Calculations on an In atom (bonded to 5 O at 2.07 to 2.34 Å) in amorphous In-Ga-Zn-O (In:Ga:Zn = 3:1:2) (no defects, quench #6) with HSE06 on r²SCAN geometries (remark: such values missed their lab check, which had only other elements; a learned potential made the glass; the sign means little, as η is near 1) yield a ¹¹⁵In quadrupolar coupling constant C_Q of 188 MHz.
With r²SCAN, we obtain for an In atom (bonded to 6 O at 2.05 to 2.28 Å) in amorphous InGaZnO4 generated with a cooling rate of 270 K/ps (no defects, quench #4) (remark: such values missed their lab check, which had only other elements; a learned potential made the glass) a ¹¹⁵In quadrupolar coupling constant C_Q of -246 MHz and an EFG asymmetry parameter η of 0.54.
Calculations on an In atom (bonded to 5 O at 2.04 to 2.25 Å) in In2O3 in the amorphous phase (no defects, quench #2) with r²SCAN with semicore states (remark: such values missed their lab check, which had only other elements; a learned potential made the glass) yield a ¹¹⁵In quadrupolar coupling constant C_Q of -297 MHz.
Calculations on an In atom (bonded to 5 O; to 6 O without the defect; 2.41 Å from the defect) at an O vacancy (charge +2; the missing O was bonded to 3 In and 2 Zn; nearest metals In at 2.0 Å, In at 2.4 Å, Zn at 2.5 Å, Zn at 2.7 Å and In at 2.7 Å) in a-InZnO (In:Zn = 1:1) with HSE06 on r²SCAN geometries (remark: such values missed their lab check, which had only other elements; a learned potential made the glass) yield a ¹¹⁵In quadrupolar coupling constant C_Q of -310 MHz.
With LAK on r²SCAN geometries, we obtain for an In atom (bonded to 5 O; 3.42 Å from the defect) at an O vacancy (charge +2; the missing O was bonded to 1 In and 2 Ga; nearest metals Ga at 1.9 Å, In at 2.5 Å, Ga at 2.7 Å, In at 3.4 Å and Ga at 3.5 Å) in a-InGaO (In:Ga = 1:1) (remark: such values missed their lab check, which had only other elements; a learned potential made the glass; includes a lasting rearrangement of the glass) a ¹¹⁵In quadrupolar coupling constant C_Q of 331 MHz.
With HSE06 on r²SCAN geometries, we obtain for an In atom (bonded to 5 O at 2.04 to 2.16 Å) in amorphous In-Ga-Zn-O (In:Ga:Zn = 4:1:1) (no defects, quench #1) (remark: such values missed their lab check, which had only other elements; a learned potential made the glass) a ¹¹⁵In quadrupolar coupling constant C_Q of 166 MHz.
With HSE06 on r²SCAN geometries, we obtain for an In atom (bonded to 6 O at 2.12 to 2.45 Å) in amorphous In-Ga-Zn-O (In:Ga:Zn = 3:1:1) (no defects, quench #2) (remark: such values missed their lab check, which had only other elements; a learned potential made the glass; the sign means little, as η is near 1) a ¹¹⁵In quadrupolar coupling constant C_Q of -188 MHz.
With r²SCAN, we obtain for an In atom (with a share of the trapped electrons; neighbours O at 2.14, 2.16, 2.17 and 2.28 Å; nearest metal In at 2.95 Å; 1.53 Å from the defect) at an O vacancy holding one H (charge -1; as H on metal; the missing O was bonded to 2 In, 1 Ga and 1 Zn; nearest metals In at 1.5 Å, In at 1.8 Å, In at 2.6 Å, In at 2.8 Å and Ga at 3.4 Å) in amorphous In-Ga-Zn oxide (In:Ga:Zn = 2:3:1) (remark: such values missed their lab check, which had only other elements; a learned potential made the glass; metals trap two of the electrons, and in HSE06 such forms are almost never as stable as charge +1) a ¹¹⁵In quadrupolar coupling constant C_Q of -95 MHz and an EFG asymmetry parameter η of 0.78.